Calculations on γ-Si3N4 (Fd-3m) (at p = 6 GPa) with GGA-PBEsol yield a lowest optical phonon at the zone centre (negative if imaginary) of 314.1 cm⁻¹ and a mean electronic relative permittivity of 5.246. Experiment gives Si3N4 (amorphous) at ambient pressure an electronic permittivity of 3.8.
With rVV10, we obtain for BN (P63/mmc) a lowest optical phonon at the zone centre (negative if imaginary) of 36.09 cm⁻¹.
Calculations on Ni4HgGe (P-6m2) with PET-OMat-S (machine-learned potential) yield a lowest optical phonon at the zone centre (negative if imaginary) of -63.21 cm⁻¹.
With rVV10, we obtain for ordered W0.5Mo0.5STe (P-6m2) a lowest optical phonon at the zone centre (negative if imaginary) of 26.97 cm⁻¹.
Calculations on Cu2CoAl (P3m1) with PET-OMat-S (machine-learned potential) yield a lowest optical phonon at the zone centre (negative if imaginary) of 96.17 cm⁻¹.
With rigid-ion Morse (force field), we obtain for ordered Ge0.5Si0.5O2 (Cmmm) ((001) biaxial strain, ε = +1.5%) a lowest optical phonon at the zone centre (negative if imaginary) of 207.8 cm⁻¹.
Calculations on RhCuAl2 (P2/m) with MACE-MPA-0 (machine-learned potential) yield a lowest optical phonon at the zone centre (negative if imaginary) of 98.12 cm⁻¹.
With MACE-MPA-0 (machine-learned potential), we obtain for Sc4YN5 (R-3m) a lowest optical phonon at the zone centre (negative if imaginary) of 112.8 cm⁻¹.
With PBEsol+SOC, we obtain for Au3Bi (Fm-3m) a lowest optical phonon at the zone centre (negative if imaginary) of 55.85 cm⁻¹.
With GFN1-xTB (tight binding), we obtain for BiTe (Fm-3m) (+1.5% biaxial (110) strain at constant perpendicular cell length) a lowest optical phonon at the zone centre (negative if imaginary) of 148.7 cm⁻¹.
With MACE-MPA-0 (machine-learned potential), we obtain for YCuOS (Pmm2) a lowest optical phonon at the zone centre (negative if imaginary) of 93.91 cm⁻¹.
Calculations on In2PAs (P-4m2) (-1% uniaxial strain along [001]) with SevenNet-l3i5+D3(BJ) (machine-learned potential) yield a lowest optical phonon at the zone centre (negative if imaginary) of 56.90 cm⁻¹.